First-principles data

Task: estimate the r2SCAN result for Sn₄Al₂La₃ (C2/m).
Answer: ρ × λ (worst axis) 28.8 ×10⁻¹⁶ Ω m²

Task: estimate the r²SCAN+U result for PdCoRb₂O₄ (Amm2).
Answer: E(VB) − E(VB−1) in the spin channel of the valence-band maximum 0.01 eV

Task: estimate the r2SCAN result for Rh₃Mg₂Sc₂ (R3̄m) (remark: metallic, and in good metals electrons carry most of the heat).
Answer: electronic contribution to the thermal conductivity at 300 K (Wiedemann–Franz law) 59 W/m-K, K/G 2.58, speed of sound (longitudinal) 5.05 km s⁻¹, sound velocity vT (shear mode) 2.55 km s⁻¹, average sound speed v_avg 2.86 km s⁻¹, ΘD 326 K and minimal lattice thermal conductivity (k_min) 0.83 W/m-K

Task: estimate the r2SCAN result for FeNiRuAl (F-43m).
Answer: real permittivity ε′ at 633 nm 8.7 and imaginary part of the relative permittivity at 633 nm 27

Task: estimate the r2SCAN result for ScRuZn (Imma).
Answer: colour parameter L* 81, redness (a*) 1, yellowness (b*) 3 and chroma (C*ab) 3

Q: What does r2SCAN give for FeSi-type CoSi?
A: The mean atoms-in-molecules (AIM) basin volume for Co is 10.9 Å³ and the mean atoms-in-molecules (AIM) basin volume for Si is 10.2 Å³.

Task: estimate the r2SCAN result for TaTiLaO₆ (C2).
Answer: shear modulus μ 56.3 GPa, Young's modulus 147 GPa, Poisson ratio (ν) 0.31, theoretical density 6.49 g/cm³, bulk modulus (K) 118 GPa and universal anisotropy factor AU 0.91

Q: What does r2SCAN give for Ga₄Pt₂MgSr (Amm2)?
A: The Sr 4d PDOS at EF (states/eV/Sr atom) is 0.28, the Pt 5d PDOS at EF (states/eV/Pt atom) is 0.17, the Ga 4s PDOS at EF (states/eV/Ga atom) is 0.048 and the Ga 4p PDOS at EF (states/eV/Ga atom) is 0.34.

Task: estimate the r2SCAN result for YbMg2Cu9 (P63/mmc).
Answer: spectral width of the indefinite-permittivity range 0.00 eV and mean imaginary part of the interband dielectric function from 800 to 2500 nm 55

Task: estimate the HSE06 result for PdAgLiBr₆ (P3̄1c).
Answer: calculated direct band gap 1.33 eV and bandgap calculated with spin–orbit coupling (SOC) 1.11 eV

Task: estimate the r2SCAN result for SrRu2Si2 (Fddd).
Answer: reflectance at 450 nm 45 %, reflectance at 550 nm 42 %, reflectance at 633 nm 43 % and reflectance at 650 nm 43 %

Task: estimate the r2SCAN result for NiHoGe (Pnma).
Answer: C11 184 GPa, C12 57.4 GPa, C13 73.2 GPa, C22 223 GPa, C23 103 GPa and C33 188 GPa

Task: estimate the r2SCAN result for C11H18O3S2 (C2).
Answer: r2SCAN Eg w/o SOC 3.10 eV

Task: estimate the r2SCAN result for SnTa₂Ti (P4/mmm).
Answer: mean atoms-in-molecules (AIM) basin volume for Ti 11.4 Å³, mean atoms-in-molecules (AIM) basin volume for Ta 19.3 Å³ and mean atoms-in-molecules (AIM) basin volume for Sn 23.1 Å³

Q: What does r2SCAN give for Zn₆MnHf₂ (P3̄m1)?
A: The ρ × λ (worst axis) is 25.4 ×10⁻¹⁶ Ω m².

Task: estimate the r²SCAN shifted to the HSE06 gap result for Cu₂AgLaF₈ (I4̄).
Answer: direct absorption onset at α = 1 μm⁻¹ 3.88 eV, calculated offset of the absorption onset above the band gap 0.13 eV, direct absorption onset at α = 10 μm⁻¹ 3.88 eV, α_dir(589 nm) 0.00 per μm and ideal solar cell efficiency η (thickness L = 0.5 μm, direct absorption) 0.1 %

Q: What does r2SCAN give for Mo₂HoKO₈ (Pbcn)?
A: The shortest Mo–O bond length is 1.72 Å, the shortest Ho–O bond length is 2.27 Å and the shortest K–O bond length is 2.71 Å.

Task: estimate the r2SCAN result for AlGa₃Ir₄Y₂ (P4̄m2).
Answer: shortest Ir–Ga bond length 2.44 Å, shortest Ir–Al bond length 2.49 Å and shortest Y–Ga bond length 3.15 Å

Q: What does r²SCAN+rVV10 give for C₁₇H₁₃FO₄S (P1̄)?
A: The hull distance is 278 meV atom⁻¹, the cohesive energy per atom is 5.12 eV/atom and the theoretical density is 1.66 g/cm³.

Task: estimate the r2SCAN result for Au₄MgCa₂Sr (R3̄m).
Answer: reflectance at 450 nm 53 %, reflectance at 550 nm 61 %, reflectance at 633 nm 65 % and reflectance at 650 nm 66 %

Q: What does r2SCAN give for Ga₆IrRu₅ (Immm)?
A: The plasma energy is 6.26 eV, the RMS Fermi velocity is 4.83 ×10⁵ m/s, the resistivity–mean free path product (ρλ) is 7.42 ×10⁻¹⁶ Ω m², the ωp,min is 5.93 eV, the largest intraband plasma frequency is 6.53 eV and the best-axis ρλ is 7.17 ×10⁻¹⁶ Ω m².

Q: What does HSE06 give for SnCeLiCl₆ (P3̄1c)?
A: The calculated direct band gap is 4.38 eV.

Q: What does r2SCAN give for Na3OsO4 (P2/c)?
A: The V/N is 11.7 Å3/atom.

Q: What does r²SCAN+rVV10 give for HfTeSe (P2₁/m)?
A: The V/N is 28.6 Å3/atom.

Q: What does r2SCAN give for orthorhombic Ca₂Si?
A: The b-axis electron effective mass is 0.14 m_e, the electron effective mass along a is 0.65 m_e and the effective electron mass in the c direction is 0.73 m_e.

Q: What does r²SCAN+rVV10 give for PuAg₂Tl₂Te₄ (C2/m)?
A: The magnetic moment is 0.00 μB per atom.

Task: estimate the r²SCAN+SOC result for C₁₂H₁₄N₄O₅ (P1̄).
Answer: spin splitting of the valence band 0.00 meV, valence-band spin-splitting coefficient α 0.00 eV Å, conduction-band spin splitting 0.00 meV and SOC-induced spin-splitting parameter α (conduction band) 0.00 eV Å

Task: estimate the r²SCAN+rVV10 result for C₉H₉BrN₂O₄ (P1̄).
Answer: ΔEf -0.37 eV/atom

Task: estimate the r²SCAN+SOC result for Be₄OsHf (F4̄3m).
Answer: spin splitting of the valence band 36 meV, valence-band spin-splitting coefficient α 0.18 eV Å and conduction-band spin splitting 66 meV

Task: estimate the r2SCAN result for PdZnCsF₅ (Imma).
Answer: V/N 16.4 Å3/atom

Task: estimate the r2SCAN result for NbTiHf (C2/m).
Answer: ΔEf 0.06 eV/atom

Task: estimate the r2SCAN result for Pt₈PdB₅ (C2/m).
Answer: mean net atomic charge of Pd from Bader analysis 0.05 e, mean net atomic charge of Pt from Bader analysis -0.28 e and mean net atomic charge of B from Bader analysis 0.43 e